We ran DFT (PBEsol) on PbCdSe2 (lead cadmium selenide) [R-3m, No. 166] (uniaxial strain ε = -1% along [0001]) and found that its energy difference ΔE with respect to the unstrained lattice is 0.425 meV atom⁻¹ and its uniaxial stress (tension positive) is -0.513 GPa.
We ran DFT (PBEsol) on Na8Se3S [Pm-3m] and found that its aggregate shear-wave velocity V_S is 2.533 km s⁻¹ and its elastic Debye temperature θ_D is 286.3 K.
We ran DFT (PBEsol) on BBaF2InO3 [P6_3/m, No. 176] and found that its computed energy band gap is 3.75 eV.
We ran mBJ on Na2SrPbCl6 (sodium strontium lead chloride) [R3, No. 146] (remark: doubtful) and found that its directionally averaged hole effective mass (harmonic mean) is 6.293 m_e.
When SrLaAu2P2 (strontium lanthanum gold phosphide) [P-3m1, No. 164] (uniaxial strain ε = -1.2% along [11-20]) is calculated with DFT (PBEsol), the minimum optical phonon frequency ω_min at the Γ point (imaginary modes negative) is 59.90 cm^-1.
When intermetallic PdAu2Zn2 [R-3m, No. 166] (at 4.5 GPa) is calculated with HSE06 hybrid DFT, the minimum optical phonon frequency ω_min at the Γ point (imaginary modes negative) is 102.0 cm^-1.
We ran DFT (PBEsol) on VMoC2 [R3m] and found that its E_f is -0.35 eV/atom.
We ran DFT (PBEsol) on Sc2YAlO6 [R-3] and found that its E_f is -3.40 eV/atom.
We ran PET-OMat-S (machine-learned potential) on Cd4HgS4Se [R3m, No. 160] (remark: without LO-TO splitting) and found that its highest Γ-point phonon frequency is 277 cm^-1.
When SrNiAuCd [R3m] (+4.5% biaxial strain in the (11-20) plane) is calculated with TASK, the electronic density of states near the Fermi level (within about 0.2 eV) is 0.380 states/eV per atom and the mean Fermi speed is 5.963 10⁵ m/s.
When spinel CdIn2O4 [Fd-3m] (-2.4% biaxial strain in the (111) plane) is calculated with HSE06 hybrid DFT (remark: without LO-TO splitting), the highest Γ-point phonon frequency is 635 cm^-1.
When As2B5Bi2Sb [R3m, No. 160] (under biaxial strain of -1% in the (0001) plane) is calculated with MACE-MPA-0 (machine-learned potential), the minimum optical phonon frequency ω_min at the Γ point (imaginary modes negative) is 41.75 cm^-1.